Formula; Symmetry; Case; Theory; Remark; Result; measured
CrIr2Rh; Amm2; neutral Cr-site vacancy (site 1 of 2), 32-atom host supercell, chemical potentials taken from the elemental phases; r2SCAN+rVV10; doubtful: it includes the strain energy of another functional's geometry; E_form 2.7 eV; -
Au9Sn; C2/m; -; SevenNet-l3i5 (machine-learned potential); -; E_f 0.0 eV atom⁻¹; -
holmium dodecaboride (HoB12); Fm-3m; (001) surface plane, 7.4 Å slab; PBEsol+U; -; largest on-site spin moment 3.991 μB; -
B20 iron monosilicide; -; Na dopant on a Fe site, 1/16 substitution; r²SCAN; doubtful: the moment doesn't fit the electron count, so bands are partly filled on this k-mesh; "M_tot per cell 13.64 μB; largest on-site spin moment 1.891 μB"; -
Ti6AlInO2; Amm2; -; PBEsol+DMFT; -; "maximum long-time d-shell magnetic moment in the paramagnetic phase 0.251 μB; maximum instantaneous local moment of a d shell 1.654 μB; quasiparticle mass enhancement factor m*/m_b 1.278"; -
C15 YbCo2; -; Ni dopant on a Co site, 1/16 substitution; LDA; 4f moments left out; "electronic DOS in a window of about ±0.4 eV centered on the Fermi energy 1.387 states/eV per atom; spin polarization ratio near the Fermi energy -46.30 %; M_tot per cell 12.21 μB; largest on-site spin moment 0.939 μB"; -
SrAu2Ga2Sn(11-20); P-3m1; 9.0 Å slab; r²SCAN; -; "mean nearest-neighbour (NN) spacing 2.739 angstrom; slab thickness between the outermost nuclei 6.989 angstrom; minimum interatomic distance 2.558 angstrom"; -
PuOCl; P4/nmm; -; GGA-PBEsol; -; "lattice constant a 3.926 angstrom; c lattice constant 6.685 angstrom; crystal density 9.525 g/cm^3; mean nearest-neighbour (NN) spacing 2.537 angstrom; minimum interatomic distance 2.288 angstrom"; a = 4.012, c = 6.782 Å (tetragonal), density 8.81 g/cm³ (tetragonal, PbFCl type)
Fe2NiPt; P4/mmm; -; GGA-PBEsol; -; "lattice constant a 2.567 angstrom; c lattice constant 3.678 angstrom; crystal density 12.52 g/cm^3; mean nearest-neighbour (NN) spacing 2.567 angstrom; average distance d_avg from Pt to the 12 nearest atoms 2.579 angstrom; average distance d_avg from Ni to the 12 nearest atoms 2.579 angstrom"; -
Ir5Co3; Cmmm; Al dopant on a Co site (next to 4 Co and 8 Ir), 1/12 substitution; r²SCAN; -; "lattice constant a 7.404 angstrom; b-axis lattice constant 7.590 angstrom; c lattice constant 3.769 angstrom; ⟨d⟩ from the doped site to its 12 NNs 2.670 angstrom; ΔV/V (per-atom volumes) 0.615 %"; -
FeRh2Ge; -; (100) slab, thickness: approx. 8 Å, indexing: ordered cell, substitution: Ru for outermost Fe; r²SCAN; -; "electronic DOS in a window of about ±0.2 eV centered on the Fermi energy 0.652 states/eV per atom; spin polarization ratio near the Fermi energy -2.05 %; largest on-site spin moment 3.353 μB"; -
ZnIn5As5Sb; C2; closely spaced dopants; r²SCAN; -; shortest Zn–Zn distance 4.086 angstrom; -
cobalt pyrophosphate (Co2P2O7); P21/c; (010) surface plane, 4.8 Å slab; GGA-PBEsol; not the ground state; E_vac − E_CBM 5.7 eV; -
MoPt3(100); I4/mmm; 7.7 Å slab; r²SCAN; -; "mean nearest-neighbour (NN) spacing 2.650 angstrom; slab thickness between the outermost nuclei 5.907 angstrom; minimum interatomic distance 2.571 angstrom"; -
scheelite-type LiBiF4; -; -; DD-r2SCANH; -; "calculated largest E_g near the Fermi energy 8.254 eV; calculated energy gap between occupied and unoccupied states 8.254 eV"; -
MgGaAs; C2; (001) surface, 15.0 Å film; r²SCAN; -; γ_surf 0.4 J/m2; -
BaV3O8; P21/m; S dopant on an O site (site 3 of 6), 1/32 substitution; r²SCAN; -; "M_tot per cell 4 μB; largest on-site spin moment 0.727 μB"; -
barium molybdate (BaMoO4); P21/m; (100) surface plane, 13.8 Å slab; HSE; -; γ_surf 0.3 J/m2; -
SrLa3Zn2; P4/mmm; Mg dopant on a Zn site, 1/8 substitution; HSE; -; electronic DOS in a window of about ±0.4 eV centered on the Fermi energy 0.876 states/eV per atom; -
Ta4Ga2N(010); Pbam; 14.7 Å slab; r²SCAN; -; "mean nearest-neighbour (NN) spacing 2.298 angstrom; slab thickness between the outermost nuclei 13.46 angstrom; minimum interatomic distance 2.094 angstrom"; -
W4Os8GaSn3; I4/mmm; -; PET-OMAD-S (machine-learned potential); -; bulk modulus 266 GPa; -
RbBeCl3; Cmc21; neutral H interstitial defect, 30-atom supercell; CAM-B3LYP; -; "calculated largest E_g near the Fermi energy 7.036 eV; calculated energy gap between occupied and unoccupied states 7.036 eV; M_tot per cell 1 μB; largest on-site spin moment 0.351 μB"; -
Zr3Pt5; P4/mmm; Sc dopant on a Zr site (14-fold site), 1/12 substitution; r²SCAN; doubtful; ΔE_sub -0.1 eV; -
In3GaPAs3; P3m1; -; OFR2; doubtful: it includes the strain energy of another functional's geometry; E_f -0.3 eV atom⁻¹; -
SiGe3C4; Amm2; -; GGA-PBEsol; -; volume per atom 12 Å³ per atom; -
Ru2Co3(100); C2/m; 7.2 Å slab; GGA-PBEsol; -; net magnetic moment μ 0.9 μB/atom; -
Hf2Ge; I4/mcm; Si dopant on a Ge site, 1/8 substitution; r2SCAN+rVV10; -; electronic DOS in a window of about ±0.4 eV centered on the Fermi energy 0.385 states/eV per atom; -
Ca6Pt5Ag; -; (010) slab, ~7 Å thick ({110} of the parent cubic lattice), outermost Ca replaced by Mg; MVS; doubtful; work function Φ 4.1 eV; -
YRu4P12; Im-3; S dopant on a P site, 1/24 substitution; r²SCAN; -; electronic DOS in a window of about ±0.4 eV centered on the Fermi energy 0.145 states/eV per atom; -
Pt2Cu3Al4; P2/m; neutral Cu-site vacancy (next to 5 Al, 2 Cu and 3 Pt), 36-atom host supercell, chemical potentials taken from the elemental phases; LDA; doubtful: it includes the strain energy of another functional's geometry; E_form 0.6 eV; -
Ti3GaC; Cmmm; neutral Ti vacancy (site 3 of 3), 30-atom cell; r²SCAN; -; electronic DOS in a window of about ±0.4 eV centered on the Fermi energy 0.649 states/eV per atom; -
HfCoSi; Pnma; -; r2SCAN+rVV10; -; E_f -0.8 eV atom⁻¹; -